Simulation summary

Q: What does PBEsol on rescaled r2SCAN geometries give for a freestanding 0.61 nm thick membrane with (100) surface orientation, made of Al3Sc (space group #221) (thickness 3 atomic layers, two Al-terminated surfaces, plus an ordered top-side F adlayer, areal density 6 at./nm²)?
A: The N(E_F) per atom of the conductor is 0.483 states/(eV atom).

Q: What does PBEsol (partly with r2SCAN force constants) + T-matrix and Boltzmann transport give for a Na interstitial (Na(i)) in diamond cubic Si (+1 charge state, 1 × 10²⁰ defects per cm³, at 300 K within the relaxation time approximation, excluding scattering by free carriers) (remark: the same calculation in r2SCAN missed its lab check on dopants that give free carriers)?
A: The ν at 50% cumulative κ_L is 1.7 THz and the phonon mean free path (MFP) at which cumulative κ reaches 50% of the total is 1200 nm.

Q: What does r2SCAN ΔSCF give for amorphous In-Ga-Zn-O (In:Ga:Zn = 2:1:2) (defect-free, melt-quenched sample 4) (remark: such values missed their lab check; a learned potential made the glass)?
A: The Δ(ΔBE) vs. crystalline In2O3 (mean O 1s BE minus mean In 3d BE) is 0.03 eV, the avg. O 1s − Ga 2p BE separation shift (sample minus β-Ga2O3 crystal) is -0.43 eV and the Δ(ΔBE) vs. crystalline ZnO (mean O 1s BE minus mean Zn 2p BE) is -0.49 eV.

Q: What does optB88-vdW//rev-vdW-DF2 give for H adsorbed on the Si-terminated (112) surface of tetragonal MoSi2 with 12.1 preadsorbed O atoms per nm² (slab cell with a surface area of 1.24 nm²) (remark: the same calculation in rev-vdW-DF2 missed its lab check on clean surfaces; the surface itself rearranges; the layer has a lower arrangement that the search missed; may include a further rebuilding of the surface)?
A: The energy of formation from H2(g) is -0.23 eV and the adsorption energy relative to that on the clean surface (positive = destabilized) is 0.30 eV.

Q: What does r2SCAN on r2SCAN+rVV10 geometries give for a C atom (bonded to 2 H, O and C) of intact adsorbed EtOH on clean Mo(110) (at a coverage of 0.89/nm²)?
A: The initial-state Bader charge of C (no core hole) is 0.38 e, the C Bader charge (core-hole state, incl. hole charge) is -0.68 e and the Bader electrons gained by the adsorbate upon core-hole creation (overestimates the charge transfer) is 0.55.

Q: What does r2SCAN give for Cu substituting for Al at the coincidence interface of Al-terminated θ-CuAl2(001) with Ti(0001) (interfacial area of 1.08 nm² per antisite, 3:15 surface-cell matching, rotated 15°, strains of 0.1% and -3.6% applied to Ti) (remark: this method missed its lab check; an idealized interface, with no sites tried inside the Ti; the partner has distorted; may not be fully relaxed; the host has moments that may be an artifact; the interface was relaxed in a higher electronic state; the conductor would break within itself first)?
A: The Rice-Wang change in the work of separation per antisite atom, antisite on the Ti fracture surface (negative if embrittling) is 0.56 eV and the change in the work of separation per area (antisite atom on the Ti fracture surface) is 0.08 J/m².

Task: estimate the r2SCAN with semicore states result for a Ga atom (bonded to 4 O at 1.82 to 1.93 Å) in amorphous In-Ga-Zn-O (In:Ga:Zn = 1:3:2) (defect-free, melt-quenched sample 4) (remark: such values missed their lab check; a learned potential made the glass).
Answer: nuclear quadrupole coupling constant C_Q of ⁷¹Ga 21.7 MHz

Q: What does r2SCAN ΔSCF on r2SCAN+rVV10 geometries give for an Al atom (bonded to 3 Cl, and to O of the surface) of intact adsorbed Al2Cl6 on OH-terminated α-cristobalite SiO2(101) bearing 4.9 single Si–OH groups per square nanometer (at a coverage of 0.61/nm²) (remark: not checked against measurements; partly dissociated, with a bond stretched by over 18%; at best metastable, as a reacted form is lower)?
A: The Al 2p3/2 core-level shift with respect to Al bound to 4 Cl atoms in gaseous Al2Cl6 is -0.96 eV, the initial-state Al 2p3/2 chemical shift referenced to Al bonded to 4 Cl atoms in the free Al2Cl6 molecule is -0.46 eV and the core-hole screening part of the Al 2p3/2 CLS relative to Al coordinated to 4 Cl in an isolated Al2Cl6 molecule is -0.50 eV.

Task: estimate the r2SCAN+rVV10 result for nonpolar orthorhombic Pbcn ZrO2 co-doped with 12.5% Sc on the cation sublattice and 6.25% F on the anion sublattice (0 GPa, Zr28Sc4O60F4 quasirandom supercell, single configuration).
Answer: ECN(Sc) 5.9, mean bond length at Sc sites 2.093 angstrom, ECN(Zr) 5.7, mean bond length at Zr sites 2.092 angstrom, ECN(O) 2.9 and mean bond length at O sites 2.088 angstrom

Task: estimate the PBEsol result for ScAgGe (space group P-62m) (r2SCAN structure).
Answer: areal ballistic conductance for transport normal to the (0001) plane 0.139 ×10¹⁵ S/m², areal ballistic conductance for transport normal to the (10-10) plane 0.0786 ×10¹⁵ S/m², areal ballistic conductance for transport normal to the (11-20) plane 0.0774 ×10¹⁵ S/m² and areal ballistic conductance for transport normal to the (10-11) plane 0.127 ×10¹⁵ S/m²

Task: estimate the rev-vdW-DF2 on r2SCAN+rVV10 geometries result for single Ru atom on suspended single-layer 1T-SnS2 with one V_S in the top face (remark: not checked against measurements; from below, a trap on the path costs more to leave).
Answer: activation energy for passing through the sheet from above, starting from the landing site 1.76 eV and penetration barrier from below, relative to the landing site 1.74 eV

Task: estimate the ωB97M-V/SMD//B3LYP-D4 with 12 explicit outer waters result for [TeO2(OH)4]2− in water (octahedrally coordinated, singlet spin state).
Answer: mean IAO-derived total charge carried by the outer-shell waters -0.68 e

Task: estimate the PBEsol ΔSCF on r2SCAN+rVV10 geometries result for a C atom (bonded to H and 2 C) of intact adsorbed hexafluoroacetylacetone (enol) on Si3N4(0001) (β phase, NH2: 6.0 nm⁻², NH: 6.0 nm⁻²) (at a coverage of 0.67/nm²) (remark: its lab check passed, but had no case like this; at best metastable, as a reacted form is lower).
Answer: C 1s core-electron binding energy (CEBE) from the adsorbate-free substrate's vacuum level on a scale anchored to one measured line 287.80 eV

Task: estimate the RPBE//rev-vdW-DF2 result for the reaction RuF5(g) + 5/2 H2O(g) → Ru(s) + 5/4 O2(g) + 5 HF(g), per Ru atom deposited (remark: this method missed its lab check, putting depositions too far uphill).
Answer: reaction energy from total electronic energies 1.74 eV, free energy change of the reaction at 200 °C, 1 bar of each gas -0.02 eV, free energy change of the reaction at 300 °C, 1 bar of each gas -0.35 eV and free energy change of the reaction at 400 °C, 1 bar of each gas -0.69 eV

Task: estimate the r2SCAN-D4//ωB97X-D3(BJ) result for the gas-phase electron-impact dissociative ionization e + CH3CHFCH3 → CH3CFCH3⁺ + H + 2e (parent molecule: 2-fluoropropane).
Answer: 0 K thermochemical threshold energy 11.00 eV

Q: What does r2SCAN give for an O vacancy near the interface of Al2O3 on Al0.25Ga0.75N(0001) (1.1 Å into the amorphous Al2O3 from interface 1, the Ga face, (0001), of Al0.25Ga0.75N against Al2O3, total charge +1, reaction: H in the O vacancy → the vacancy + H on a nearby anion) (remark: one path at one site in one model; the products have a lower arrangement; not checked against measurements)?
A: The reverse barrier is 0.03 eV and the ΔE_rxn is 2.35 eV.

Task: estimate the ωB97X-D3(BJ) result for gaseous B(CF3)3⁻ (doublet, anion of: tris(trifluoromethyl)borane).
Answer: center-to-ligand B-C separation 1.595 angstrom and angle between two B–C bonds 119 deg

Task: estimate the LAK on r2SCAN geometries result for a Ga atom (bonded to 4 O; 3.26 Å from the defect) at interstitial H (charge -1; as H on metal; nearest metals In at 1.9 Å, In at 1.9 Å, Ga at 2.7 Å, Ga at 2.8 Å and Ga at 3.3 Å) in amorphous oxide of In and Ga in the atomic ratio 1:2 (remark: such values missed their lab check; a learned potential made the glass; usually not the lowest form at this charge).
Answer: nuclear quadrupole coupling constant C_Q of ⁷¹Ga -14.7 MHz

Task: estimate the r2SCAN+rVV10 result for the (11-20)-plane 180° domain wall of wz-Al0.750Mg0.125Ti0.125N (inversion domain boundary of armchair type, one random atomic arrangement on 240 sites, no configurational averaging) (remark: not checked against measurements).
Answer: domain-wall energy 261 mJ/m² and average domain wall migration barrier per unit area for a one-step advance of a flat wall 216 mJ/m²

Q: What does r2SCAN give for 3C-SiC:In (F-43m, [In] = 1.8×10²¹ cm⁻³, 3.7% of C sites) (neutral dopants on a regular lattice, r2SCAN cell of the dopant-free crystal, SOC off) (remark: not checked against measurements)?
A: The computed mean energy of the second-lowest minority-spin impurity band in the gap (above the valence band edge) is 1.92 eV, the computed bottom of the second-lowest minority-spin impurity band in the gap (above the valence band edge) is 1.62 eV, the computed top of the second-lowest minority-spin impurity band in the gap (above the valence band edge) is 2.35 eV, the filling of the second-lowest minority-spin impurity band in the gap is 80 %, the share on In of the second-lowest minority-spin impurity band in the gap is 30 % and the 2nd-lowest minority-spin in-gap IB weight on In's neighbors is 25 %.

Task: estimate the HSE06 ΔSCF on r2SCAN+rVV10 geometries result for an F atom (bonded to B) of intact adsorbed BF3 on Al2O3 (amorphous, 7.2 surface F per nm²) (at a coverage of 0.90/nm²) (remark: its lab check passed, but had no case like this; one small patch, and a learned potential made the glass; the surface is metastable, as it has a lower form; a bond of the surface opens).
Answer: F 1s core-electron binding energy (CEBE) from the adsorbate-free substrate's vacuum level on a scale anchored to one measured line 692.67 eV

Q: What does ωB97M-V/C-PCM//B3LYP-D4 give for the aqueous SiHF-Si + H2O reaction (Si–Si cleavage, (100)-like edge of the H-capped Si10 cage) (microsolvated by 3 additional waters, in pure water, associative channel) (remark: this method missed its lab check)?
A: The Gibbs energy of activation at 25 °C taken as the largest increase from the reactants or any preceding minimum is 87.0 kJ mol⁻¹ and the base-10 logarithm of the per-bond Eyring rate (s⁻¹) in neat water at 25 °C is -2.4.

Task: estimate the r2SCAN+rVV10 result for HfO2:Mg (9.38 cat%) in the monoclinic P21/c phase with compensating V_O on 4.69% of sites (0 GPa, Hf29Mg3O61 quasirandom supercell, single configuration) (remark: not checked against measurements).
Answer: average ion-clamped dielectric constant ε_∞ 4.37

Task: estimate the r2SCAN result for interstitial O in amorphous InGaZnO4 (cooling rate of 270 × 10¹² K/s) (charge 0, as a peroxide ion, with O bonded to Ga at 1.95 Å, Zn at 2.02 Å, and O bonded to Zn at 1.95 Å, In at 2.15 Å) (remark: a learned potential made the glass).
Answer: O–O bond distance 1.475 angstrom, highest harmonic LVM wavenumber of the defect in a rigid host 910 cm⁻¹ and average Bader charge of those O atoms -0.70 e